[HSE06, on the structure from r2SCAN+U] gadolinium orthoferrite (Pnma, orthorhombic): electronic contribution to the dielectric constant = 5.12
[HSE06+D3] C₁₀H₁₇ (P1̄, triclinic): calculated band gap = 3.72 eV
[r2SCAN+U] La2Np3O8Se (P-3m1): calculated min. direct gap = 1.67 eV
[HSE06] Rb₂HgZn₂GeTe₆ (C2/c, monoclinic): calculated min. direct gap = 1.27 eV
[HSE06] TiSb₂O₅ (P2₁/m, monoclinic) (remark: without LO-TO splitting): highest optical phonon frequency at Γ = 940 cm⁻¹
[HSE06] calcium metavanadate (Pmn2₁, orthorhombic): calculated band gap = 2.24 eV
[r2SCAN] TaW3 (Immm): spin polarization of the current (negative for minority spin) = 0.00 %, minimum plasma energy ħω_p over all directions = 6.33 eV, plasma frequency maximized over polarization directions = 6.55 eV, ρλ product = 11.2 10⁻¹⁶ Ω m², ρλ figure of merit along the optimum axis = 10.7 10⁻¹⁶ Ω m², resistivity times electron mean free path along the axis where the product is largest = 11.8 10⁻¹⁶ Ω m²
[r2SCAN] Mg2Ir3Sb (P-3m1), (10-10) surface: surface energy = 1.56 J/m²